Simulation summary

crystal	case	method	remark	result
CHN(CH)CH$_2$CHN* on Co/Si-terminated CoSi$_2$(110)	-	rev-vdW-DF2	-	q$_{Bader}$(ads) -3.04 e; ΔΦ (after minus before adsorption) at one adsorbate per 1.21 nm² -0.96 eV; upper end of the adsorbate's harmonic vibrational spectrum 3005 cm^-1
CH$_2$ on Al/Cu-terminated η2-CuAl(001) (axis setting b < c < a)	-	rev-vdW-DF2	-	q$_{Bader}$(ads) -1.34 e; ΔΦ (after minus before adsorption) at one adsorbate per 1.23 nm² 0.17 eV; upper end of the adsorbate's harmonic vibrational spectrum 2972 cm^-1
Cl atom on the mixed Al/Ir-terminated IrAl(110) surface bearing 6.8 Al(CH$_3$)/nm²	A = 1.02 nm²	rev-vdW-DF2	the layer rearranges into a higher form than its reference, and a lower one may exist; an adsorbed state may be short-lived	q$_{Bader}$(ads) -0.66 e; work function change upon adsorption, ΔΦ 0.49 eV; upper end of the adsorbate's harmonic vibrational spectrum 201 cm^-1
W(NtBu)2(NMe2)2 adsorbed on Ge(100)-(2×1), with one Cl on each dimer atom	coverage 0.39 per nm², intact	r²SCAN+rVV10	the gap nearly closes, so it's sensitive to the cell and method	total Bader charge summed over the adsorbate atoms, net of nuclear charge 0.08 e; vacuum level shift ΔE$_{vac}$ due to adsorption -0.10 eV
Mo(CH2CHCHCH2)3 adsorbed on Mo(110) precovered with 9.1 CO per nm²	1.75 nm² cell	rev-vdW-DF2	the program warned about an electronic state; includes a transfer of charge that depends on the cell, and is probably overstated	q$_{Bader}$(ads) 0.67 e; work function change upon adsorption, ΔΦ -1.77 eV; upper end of the adsorbate's harmonic vibrational spectrum 3166 cm^-1
CH2CH(O)CCH adsorbed on Ir(100)	-	rev-vdW-DF2	-	q$_{Bader}$(ads) -0.87 e; ΔΦ (after minus before adsorption) at one adsorbate per 1.19 nm² -0.66 eV; upper end of the adsorbate's harmonic vibrational spectrum 2996 cm^-1
WBr5 adsorbed on Si-terminated tetragonal WSi2(112) precovered with 4.8 CH3 per nm²	lateral cell area: 1.24 nm²	rev-vdW-DF2	the surface itself rearranges; the layer rearranges into a higher form than its reference, and a lower one may exist	q$_{Bader}$(ads) -1.19 e; work function change upon adsorption, ΔΦ 0.88 eV; upper end of the adsorbate's harmonic vibrational spectrum 220 cm^-1
SiH$_2$I on the Si-terminated (111) facet of TiSi$_2$ (C54 structure) after preadsorption of 4.4 CH$_3$CH(CH$_3$)O per nm²	A = 1.36 nm²	rev-vdW-DF2	the surface itself rearranges; the layer rearranges into a higher form than its reference, and a lower one may exist; the layer has a lower arrangement that the search missed; the search may have missed a lower arrangement of the layer	q$_{Bader}$(ads) -0.37 e; work function change upon adsorption, ΔΦ 0.54 eV; upper end of the adsorbate's harmonic vibrational spectrum 2174 cm^-1